DFT results

transition-state theory on ωB97M-V//PBE0-D3(BJ) predicts that the gas-phase reaction Sn(acac)2 + H2O → Sn(OH)(acac) + Hacac (acac: acetylacetonato) (remark: not checked against measurements; the barrier from the reactants' complex may be much higher) has a log10 of the pseudo-first-order rate coefficient (s⁻¹) at 200 °C under 100 Pa of the co-reactant of -4.7, a log10 of the pseudo-first-order rate coefficient (s⁻¹) at 300 °C under 100 Pa of the co-reactant of -3.5 and a log10 of the pseudo-first-order rate coefficient (s⁻¹) at 400 °C under 100 Pa of the co-reactant of -2.6.
PBEsol + Boltzmann transport with a constant mean free path gives Mg2Ir5GeB2 (space group P4/mbm) (relaxed using the r2SCAN functional) (remark: not checked against measurements) a three-axis-averaged transverse orbital Δρ/ρ(0) at Bℓ = 100 T nm (ℓ the mean free path) of 3.8 %, a three-axis-averaged transverse orbital Δρ/ρ(0) at Bℓ = 1000 T nm (ℓ the mean free path) of 89 %, an orbital contribution to the longitudinal magnetoresistance at Bλ = 100 T nm, averaged over x, y and z of 2.4 % and an orbital contribution to the longitudinal magnetoresistance at Bλ = 1000 T nm, averaged over x, y and z of 44 %.
r²SCAN+rVV10 predicts that one Kr atom in Al2O3 (amorphous) (at the bottleneck of one cell, in a ring of 6 Al and 6 O atoms, centered 1.17 Å from the nearest atom of the unperturbed glass, shortest contact Kr–Al 2.39 Å) (remark: a learned potential made the glass; bonds of the glass change; a lower path may be missing) has a jump length across the barrier of 2.4 Å, a maximum displacement of any glass atom between the initial and final states of the hop of 2.3 Å, an E_m of that single hop from its higher-energy site (coarser settings) of 1.60 eV and a single-jump E_a from the more stable side (coarser settings) of 1.92 eV.
RPBE//rev-vdW-DF2 gives the molybdenum (110) surface with adsorbed SiH (lateral cell area: 1.12 nm²) an average formation energy per adsorbed species at 0.9 per square nanometre, relative to SiH4 and H2 in the gas phase of -1.20 eV, an average formation energy per adsorbed species at 2.7 per square nanometre, relative to SiH4 and H2 in the gas phase of -1.24 eV, an average formation energy per adsorbed species at 5.3 per square nanometre, relative to SiH4 and H2 in the gas phase of -1.23 eV, an average formation energy per adsorbed species at 8.0 per square nanometre, relative to SiH4 and H2 in the gas phase of -1.19 eV, an average formation energy per adsorbed species at 10.7 per square nanometre, relative to SiH4 and H2 in the gas phase of -1.07 eV and an average formation energy per adsorbed species at 12.5 per square nanometre, relative to SiH4 and H2 in the gas phase of -0.89 eV.
RPBE//rev-vdW-DF2 predicts that the reaction COH* → OH* + C* on Ru(10-15) has a reaction barrier measured from the adsorbed reactant of 0.52 eV.
r²SCAN+rVV10 gives wurtzite AlN with Y on 16.7% of the cation sites, with the dopants filling whole columns along c (stress-free, Al40Y8N48 cell) (remark: the same calculation in HSE06 missed its lab check) a calculated energy gap (counting any defect levels) of 3.7 eV.
RPBE gives the jump of one host Ta atom into a neighboring Ta vacancy in Ta (space group Im-3m) (2.86 Å jump with fractional vector 0.5, 0.5, 0.5) (remark: not checked against measurements) a migration barrier of 0.72 eV.
HSE06-D3(BJ)//r²SCAN+rVV10 gives the reaction C2H5* → H* + C2H4(g) (β-hydride elimination; the group's β H atom goes to a surface Ga atom that is two bonds from its site) at the two atoms of one dimer (Ga-C2H5 and bare As) on otherwise clean GaAs(001)-c(4×4)α (the dimer is the middle one of its block, 1.28 nm² cell) (remark: not checked against measurements; a lower path may exist) a backward barrier from the adsorbed products of 0.59 eV.
scalar-relativistic r²SCAN predicts that the F + Bi system (two neutral atoms in free space) (lowest electronic state found, interaction energy divided by the bare nuclear Coulomb repulsion) (remark: not checked against measurements) has a screening function Φ(R = 0.6 Å) of 0.0367, a screening function Φ(R = 0.7 Å) of 0.0251 and a screening function Φ(R = 0.8 Å) of 0.0175.
PBEsol gives post-perovskite NaIrO3 (crystal structure from r2SCAN, cell edges a, c, b in order of increasing length) a Sharvin conductance per unit area through the (111) plane of 0.648 ×10¹⁵ S/m².
r²SCAN+rVV10 predicts that a surface Hf atom (bonded to 6 O, and to O of the adsorbate; 1.6 Å below the adsorbate-free surface's top heavy atom) beside the adsorbed product of the step (O)2HfCl2* + H2O → (O)2HfCl(OH)* + HCl (earlier: HfCl4 binds at O-H and loses Cl as HCl, then the grafted group loses Cl as HCl to another O-H) on hydroxylated monoclinic HfO2(-111), with 2.3 terminal OH and 2.3 bridging OH per nm² (coverage 0.76 per nm²) (remark: the product may have lower forms) has a d_min(Hf–O) of 2.04 Å, a longest Hf–O bond of 2.31 Å and a distance from surface Hf to the bonded O atom of the adsorbate of 2.31 Å.
RPBE//rev-vdW-DF2 gives SiHF2* → SiF2* + H* on the Si-terminated C54-TiSi2(111) surface a reaction barrier measured from the adsorbed reactant of 0.19 eV.
DLPNO-CCSD(T)/CBS//B3LYP-D4 plus ωB97M-V/SMD solvation gives Si-Cl cleavage by HF(aq) in SiCl3-Cl (3 additional explicit water molecules, 1 M etchant, associative mechanism) (remark: this method missed its lab check) a G_rel of the reactant complex (RC) at 25 °C, with the infinitely separated reactants set to zero of 36.3 kJ/mol, a Gibbs activation energy ΔG‡ of TS1 measured from the separate reactants (2 H transfers with formation of the Si-F bond, 25 °C) of 68.9 kJ/mol, a ΔG_IM relative to the sum of the isolated reactants (adduct intermediate, T = 25 °C) of 7.6 kJ/mol, a G_rel(TS2) at 25 °C (Si–Cl bond rupture, isolated reactants = 0) of 22.5 kJ/mol and a relative Gibbs energy of the post-reaction complex (25 °C, separated reactants as zero) of -0.5 kJ/mol.
RPBE//rev-vdW-DF2 predicts that the reaction Al(N(CH3)2)* → Al* + N(CH3)2* on Al-terminated γ-TiAl(110) has a reaction barrier measured from the adsorbed reactant of 0.96 eV.
ωB97X-D3(BJ) gives the gas-phase reaction Ru(chd)(CO)2 + SiF(OH)(OSiH3)2 → RuH(OSiF(OSiH3)2)(chd)(CO)2 (second reactant: a molecular model of a silanol beside a fluoride; surface modeled: silica; chd: 1,3-cyclohexadiene) a ΔS‡(298 K, 1 bar) relative to separated reactants on the singlet surface of -223.8 J/(mol K) and a change in zero-point energy on going from the free reactants to the singlet transition state of -5.6 kJ/mol.
PBE0-D3(BJ)//ωB97X-D3(BJ) gives the initial complex of ZrCl4 with Al(CH3)3 on the gas-phase ligand-exchange pathway to Zr(CH3)Cl3 + Al(CH3)2Cl (singlet state) (remark: not checked against measurements) an enthalpy change from the free reactants at 298 K of -74.1 kJ/mol.
TASK predicts that interstitial H near the interface of monoclinic HfO2(001) on amorphous SiO2 (0.5 Å into the amorphous SiO2 from interface 1, bonded to 1 O at charge +1, bonded to 2 Hf at charge -1) (remark: one site in one model; shallow levels aren't counted; its depth differs with its charge) has a lowest-formation-energy charge state at the VBM of monoclinic HfO2 of 1 e and a most stable charge state with the Fermi level at the conduction-band minimum of monoclinic HfO2 of -1 e.
r²SCAN+rVV10//rev-vdW-DF2 gives CH3NC* + O* -> CH2NC* + OH* on Co (0001) (remark: not checked against measurements) a ΔE of reaction with adsorbates at infinite separation of 0.51 eV.
detailed balance with unit sticking on optB88-vdW//rev-vdW-DF2 gives MoF5 on Mo/N-terminated β-Mo2N(001) (remark: the same calculation in rev-vdW-DF2 missed its lab check on binding energies) a log10 of the rate constant for desorption in s⁻¹ at 200 °C of -38.6, a log10 of the rate constant for desorption in s⁻¹ at 300 °C of -28.5 and a log10 of the rate constant for desorption in s⁻¹ at 400 °C of -21.4.
B2GP-PLYP-D3(BJ)//ωB97X-D3(BJ) predicts that the gas-phase dissociation AlMe(Me-amd) → Al(Me-amd) + CH3 (Me-amd: N,N'-dimethylacetamidinato) (remark: not checked against measurements) has a bond dissociation energy D_0 of 2.02 eV.
PBEsol gives an unsupported Ø 0.74 nm nanowire with [110] axial orientation, made of platinum (space group Fm-3m) (8 atoms in one repeat length) (remark: functionals differ widely on its moments; another spin state competes) a density of states at the Fermi level of 1.92 states/(eV atom).
optB88-vdW//rev-vdW-DF2 predicts that dissociation of cyclic CH(SiI2)CHCHCHCH* into (Cp)* + SiI2* on Si-terminated Mo3Si(110) (remark: the same calculation in rev-vdW-DF2 missed its lab check; the barrier may be too low, as DFT didn't follow the whole path; the barrier may be far too high, as the path may not begin at the reactant's lowest pose) has a reaction barrier measured from the adsorbed reactant of 1.01 eV.
HSE06 on r²SCAN+rVV10 geometries predicts that tetragonal (P42/nmc) ZrO2:Gd with Gd at a cation-site fraction of 6.25% and compensating V_O at an O-site fraction of 1.56% (Zr30Gd2O63 SQS supercell, one configuration, matched to the polar phase's (001) plane at -1% biaxial strain, own lowest-energy orientation) (remark: not checked against measurements; 4f levels left out) has a calculated energy gap (counting any defect levels) of 5.7 eV.
r²SCAN ΔSCF on r²SCAN+rVV10 geometries gives a Hf atom (in C11H24HfN3; bonded to 3 N and 5 C, and to O of the surface) of reacted HfCp(NMe2)3 (turned into C11H24HfN3 (with H from the slab, on O)) on hydroxylated anatase TiO2 (001) facet with 4.7 singly coordinated OH groups per nm² (adsorbate coverage of 0.78 per nm²) (remark: not checked against measurements; the real surface's full reconstruction is left out; other products may be lower; less sure for a transition metal in a compound) a binding-energy shift of the Hf 4f7/2 photoemission line relative to the Hf site bonded to 3 N and 5 C in the gas-phase HfCp(NMe2)3 precursor of 0.44 eV, an initial-state part of the Hf 4f7/2 shift (relative to Hf bonded to 3 N and 5 C in gaseous HfCp(NMe2)3) of 1.34 eV and a final-state (screening) part of the Hf 4f7/2 shift (relative to Hf bonded to 3 N and 5 C in gaseous HfCp(NMe2)3) of -0.90 eV.